Calculated properties

CaYAgCu (F-43m), Pb substituting for Ag, 1 in 8 / SG4 / density of states within about 0.4 eV of the Fermi level 0.663 states/eV per atom